NiAl₆Ge₂ (nickel aluminum germanide) in P6̄2m
functional: r²SCAN
electrons per atom (filled shells, Ni 3d): 8.9
band centre from the Fermi level (filled shells, Ni 3d): -3.22 eV
electrons per atom (filled shells, Al 3p): 2.0
band centre from the Fermi level (filled shells, Al 3p): -5.01 eV
electrons per atom (filled shells, Ge 4s): 1.3
band centre from the Fermi level (filled shells, Ge 4s): -9.01 eV

RbCuScBr₆ (rubidium copper scandium bromide) in P1
functional: r²SCAN+U+rVV10
volume: 31.4 Å³ per atom

Na₂AgPaSe₄ (sodium silver protactinium selenide) in P2/m
functional: HSE
calculated least direct gap: 1.39 eV
calculated band gap with spin-orbit coupling: 1.23 eV
calculated least direct gap with spin-orbit coupling: 1.23 eV

Ba₂LaS₃ (barium lanthanum sulfide) in C2/m
functional: r²SCAN+rVV10
field gradient Vzz (La): 1.49 ×10²¹ V/m²
field gradient's asymmetry (La): 0.19
quadrupole coupling size (La): 7.40 MHz
highest NQR line (La): 1.58 MHz